crystal	space group	case	theory	remark	result
monoclinic hafnium(IV) oxide	-	Si at the Hf position, overall spin moment 1 μB when the defect charge is +1, 0 μB when it is 0	HSE06	such values missed their lab check	effective phonon energy at charge +1, +1/0 configuration coordinate 28 meV; lattice relaxation energy in charge state 0, starting from the relaxed structure of charge state +1 1.66 eV; S (q = 0, from the q = +1 geometry) 48; effective phonon energy at charge 0, +1/0 configuration coordinate 31 meV; emission bandwidth at 0 K for electron capture by a center of charge +1 0.64 eV
gas-phase ion-pair formation e⁻ + GeHMe2 → GeMe2⁺ + H⁻ + e⁻	-	-	PBE0-D3(BJ)//ωB97X-D3(BJ)	not checked against measurements	0 K thermochemical limit for the reaction 9.45 eV
a-InGaZnO₄ (cooling rate 3 K/ps)	-	O atom (neighbours Ga at 1.85 Å (which has 4 O), In at 2.09 Å (6 O), In at 2.20 Å (6 O)), undefected host, quenched structure no. 4, broadening width 1 eV, energies corrected to reproduce the experimental peak in ZnO	r²SCAN with half a core hole	such values missed their lab check; a learned potential made the glass	position of the 5th of 5 absorption peaks at the O K edge 545.7 eV
amorphous In-Ga-Zn oxide (In:Ga:Zn = 1:2:1)	-	In atom (with a share of the trapped electrons; neighbours O at 2.09, 2.15, 2.32 and 2.36 Å; nearest metal Ga at 2.67 Å; 1.62 Å from the defect) at an O vacancy (charge 0; the missing O was bonded to 1 In, 2 Ga and 1 Zn; nearest metals Ga at 1.6 Å, In at 1.6 Å, Zn at 1.9 Å, Ga at 3.2 Å and Ga at 3.2 Å)	r²SCAN	such values missed their lab check, which had only other elements; a learned potential made the glass; includes a lasting rearrangement of the glass; the sign means little, as η is near 1	quadrupole coupling constant C_Q of ¹¹⁵In 239 MHz; ηQ 0.87
gas-phase reaction ZrCl₄(PH₃)⁻ → ZrCl₄⁻ + PH₃	-	-	ωB97M-V//ωB97X-D3(BJ)	not checked against measurements	D(0 K) 0.30 eV
HF adsorbed on amorphous Si₃N₄ with 4.3 NH₂ and 4.3 NH per nm²	-	not dissociated, surface concentration 0.86E14 cm-2	RPBE-D3//r²SCAN+rVV10	not checked against measurements; one small patch, and a learned potential made the glass; the surface is metastable, as it has a lower form	binding energy to the surface (negative if bound) -0.93 eV
w-Al₀.₇₅Sc₀.₂₅N:La with La at 2.08% of cation sites	-	unstressed, disorder represented by a single Al₃₅Sc₁₂LaN₄₈ quasirandom cell	HSE06	-	open-circuit longitudinal sound velocity along the c axis 9.17 km s⁻¹
amorphous In-Ga mixed oxide with a molar In-to-Ga ratio of 1:5	-	O atom (bonded to 1 In and 3 Ga at 1.98 to 2.29 Å), quenched, defect-free, sample ID 1	LAK on r²SCAN geometries	such values missed their lab check; a learned potential made the glass; the sign means little, as η is near 1	C_Q (e²qQ/h) of ¹⁷O -0.78 MHz
methylated amorphous SiO2 (a model of SiOCH), with 2.8 Si-CH3 and 1.4 OH per nm², carrying the product of C-H* + RuO4 → C-(RuO4·H)*	-	reaction RuO2(OH)(μ-O)* + H2 → RuHO2(μ-O)* + H2O, cell footprint 1.45 nm²	r²SCAN+rVV10	one patch of a glass that a learned potential made; the slab may have a lower form	net Bader charge of the reacting Ru atom at the TS 2.00 e; net Bader charge of the reacting O atom at the TS -1.07 e
gas-phase reaction TaF2 → TaF + F	-	-	PBE0-D3(BJ)	a ground state's spin is unsure	d(Ta-F) to the leaving ligand in the reactant 1.874 Å; total Wiberg-Mayer bond order to the leaving ligand 0.84; inverse compliance constant of the breaking bond 443 N/m; Bader charge of the leaving ligand in the reactant -0.73 e; vertical bond dissociation energy, electronic energy only 676 kJ mol⁻¹
zincite (zinc monoxide)	-	Ti at the Zn position	r²SCAN with HSE06 band edges + a hydrogenic model with r²SCAN's band mass	less sure for a partly filled d or f shell; the host's gap may be too narrow; this method missed its lab check	(+/2+) CTL above the VBM 2.41 eV; (+/2+) CTL below the CBM 0.13 eV; (0/+) CTL above the VBM 2.51 eV; (0/+) CTL below the CBM 0.03 eV
pristine (0001) facet of α-phase Al₂O₃	-	F atom (bonded to C; one of 2 alike) of intact adsorbed CHF3, surface coverage 0.73 nm⁻²	PBEsol ΔSCF on r²SCAN+rVV10 geometries	not checked against measurements	EB(F 1s) − EB(F 1s, F bonded to C in CHF₃ gas) -0.23 eV
gaseous CuHCl	-	name: chlorohydridocopper	ωB97M-V//ωB97X-D3(BJ)	not checked against measurements; the double hybrid and the other functionals disagree	vertical electron affinity (VEA) 3.42 eV; EA_ad 3.42 eV; vertical electron detachment energy of the anion 3.48 eV
third transition state in the aqueous cleavage of the Si-O bond of Si(OSiH3)2(OH)-OSiH3 (a cluster model of SiO2) by water (helped by ethylenediamine)	-	3 further explicit waters, etchant at 1 mol/L, associative path; at this point: Si-O breaks	ωB97M-V/SMD//B3LYP-D4	-	Si(central)–O(leaving) Wiberg index 0.20; intrinsic atomic orbital (IAO) charge on the Si center 1.87 e; leaving O atom charge (IAO) -1.02 e
a vacancy of N at the 180° domain wall on (11-20) in wurtzite AlN	-	the armchair inversion boundary, charge +3, one defect per 107 Å² of wall, wall moving held flat	r²SCAN on r²SCAN+rVV10 geometries	not checked against measurements; uncorrected for its images' field, which can attract the wall	Ea for the wall step through the defect, easier direction 1.662 eV; barrier to the wall stepping through the defect in the less favourable direction 1.662 eV; overall energy barrier for the domain wall to pass the defect, easier direction 2.465 eV; overall energy barrier for the domain wall to pass the defect, harder direction 2.672 eV
B-diniobium pentoxide	C2/c, monoclinic	interstitial C atom	r²SCAN with HSE06 band edges	a further charge may be stable; a lower state may be missing	highest stable charge state 4 e; minimum stable charge state 0.00 e
elementary step SiH₂SiH₂* → 2SiH₂* on silicon-terminated IrSi(011) (indexed with b < a < c)	-	-	r²SCAN+rVV10//rev-vdW-DF2	not checked against measurements; an adsorbate has partly split; a pose with a barely broken bond is lower	reaction energy for separately adsorbed reactants and products -1.01 eV
H interstitial in amorphous In-Ga-Zn-O (In:Ga:Zn = 1:3:2)	-	number of atoms: 168, sample index: 6	r²SCAN	a learned potential made the glass; not checked against measurements; the RPA puts such levels lower in energy	depth of the (+1/-1) level below the conduction band edge with each charge state at its most stable site and only the hydride counted at -1 -0.64 eV; energy separation EC − ET for the +1/-1 transition between the lowest-energy sites of the two charge states -0.56 eV
Ta at the (112̄4)[11̄00] symmetric tilt boundary in hexagonal close-packed Ru	-	GB solute coverage = 1.55 atoms nm⁻²	PBEsol	the same calculation in r2SCAN missed its lab check	min. E_seg, E(most stable segregation site) − E(most stable site in bulk Ru) -0.52 eV
NbN/o-HfO₂/NbN stack in short circuit ((001)-oriented Pca2_1 film, Nb-terminated (111) electrodes)	-	8 cation layers thick, rock-salt NbN strained to match the film, abrupt interfaces, single domain, polarization referenced to cubic fluorite, layers numbered from the interface the polarization points away from	r²SCAN+rVV10	not checked against measurements	layer-resolved out-of-plane cation–anion polar shift (cation layer 2) 0.30 Å; layer-resolved out-of-plane cation–anion polar shift (cation layer 3) 0.31 Å; layer-resolved out-of-plane cation–anion polar shift (cation layer 4) 0.32 Å; layer-resolved out-of-plane cation–anion polar shift (cation layer 5) 0.32 Å; layer-resolved out-of-plane cation–anion polar shift (cation layer 6) 0.32 Å; layer-resolved out-of-plane cation–anion polar shift (cation layer 7) 0.32 Å
an isolated pair of neutral Ne and Co atoms	-	lowest electronic state found	scalar-relativistic r²SCAN	-	energy separation of the two lowest-lying electronic configurations found at an internuclear distance of 0.5 Å 0.82 eV; energy separation of the two lowest-lying electronic configurations found at an internuclear distance of 0.6 Å 0.02 eV; energy separation of the two lowest-lying electronic configurations found at an internuclear distance of 0.7 Å 0.12 eV; energy separation of the two lowest-lying electronic configurations found at an internuclear distance of 0.8 Å 0.41 eV; energy separation of the two lowest-lying electronic configurations found at an internuclear distance of 1.1 Å 0.37 eV; energy separation of the two lowest-lying electronic configurations found at an internuclear distance of 1.2 Å 0.07 eV
cubic dysprosium sesquioxide	-	interstitial Si atom	DD-RSH-CAM	a further charge may be stable; a lower state may be missing; this method missed its lab check	highest stable charge state 4 e; minimum stable charge state 0.00 e
(100)-oriented TiO₂/ZrO₂ superlattice in the rutile structure	-	2/2 periodicity in cation planes, stress-free cell of Pc symmetry, with a, b and c following the ideal rutile axes	PBEsol	not checked against measurements; the cell is polar, so this may be a frozen ferroelectric's response; undoped rutile TiO2 comes out much too soft	P_ion (formal charges) 23.4 μC/cm2
free-standing (011) slab of polar orthorhombic (Pca21) Hf₀.₅Zr₀.₅O₂ with 8 cation layers	-	c as the polar axis, Hf layers alternating with Zr layers, 37 Å² surface cell with 2 H⁺ bound to the negative side and 2 OH⁻ to the positive side	r²SCAN+rVV10	not checked against measurements	mean QTAIM charge of the cations in cation plane 7 from the surface at the positive end of the polarization 2.66 e; mean QTAIM charge of the cations in cation plane 8 from the surface at the positive end of the polarization 2.60 e